Task: estimate the MS-PBEl result for AuZn2 (space group Immm).
Answer: electronic density of states near the Fermi level (within about 0.2 eV) 0.253 states/eV per atom and avg. Fermi velocity v_F 12.12 10⁵ m/s

Q: What does HSE06 hybrid DFT give for YInCu2O2Se2 (space group P4mm) (remark: doubtful: it includes the strain energy of another functional's geometry)?
A: The formation enthalpy is -1.4 eV per atom.

Task: estimate the TM result for CdCuTiSe4 (space group I-4).
Answer: electronic density of states near the Fermi level (within about 0.2 eV) 0.704 states/eV per atom

Q: What does RS-DDH give for CaMgPH (space group P63mc)?
A: The calculated minimum direct band gap is 3.329 eV.

Task: estimate the SOGGA result for MgSnTe2 (space group P4/nmm).
Answer: calculated bandgap 0.0 eV

Task: estimate the BLYP+U+SOC result for NdAlSi2 (space group P-3m1).
Answer: electronic density of states near the Fermi level (within about 0.2 eV) 0.314 states/eV per atom, maximum spin magnetic moment on a single atom 2.843 μ_B and magnitude of the largest atomic orbital magnetic moment 1.204 μ_B

Q: What does PET-OMat-S (machine-learned potential) give for Nb3WC2N2 (space group P3m1)?
A: The minimum optical phonon frequency ω_min at the Γ point (imaginary modes negative) is 100.6 cm⁻¹.

Task: estimate the DFT (PBEsol) result for Y3MnAl3SiGe (space group P-6) (spins alternating (0001) planes).
Answer: net magnetization 0.0 μB per atom

Q: What does mBEEF give for TiMo2Si3Ge3 (space group C2) (+1.2% uniaxial strain along [010])?
A: The electronic density of states near the Fermi level (within about 0.2 eV) is 0.358 states/eV per atom.

Task: estimate the r2SCAN meta-GGA result for MoPt2Al4 (space group R-3m).
Answer: formation enthalpy -0.8 eV per atom

Q: What does PET-OMat-S (machine-learned potential) give for Ca2MgRh2 (space group Immm)?
A: The formation enthalpy is -0.4 eV per atom.

Task: estimate the MACE-MPA-0 (machine-learned potential) result for Nb2CrSi6 (space group C222).
Answer: minimum optical phonon frequency ω_min at the Γ point (imaginary modes negative) 168.9 cm⁻¹

Q: What does DFT (PBEsol) give for BAl2P2As (space group P3m1)?
A: The volume per atom is 18 Å³/atom.

Q: What does DFT (PBEsol) give for Na2ScTiO4 (space group P2/m) (+2.4% biaxial strain in the (001) plane)?
A: The net magnetization is 0.1 μB per atom.

Task: estimate the PET-OMAD-S (machine-learned potential) result for wolframite-type GaTaO4 (space group P2/c) (-1% biaxial strain in the (010) plane).
Answer: volume per atom 11 Å³/atom

Q: What does HSE06+D3(BJ) give for C10H6F6N2O2 (space group P-1) (remark: doubtful)?
A: The effective mass of electrons is 3.09 m₀.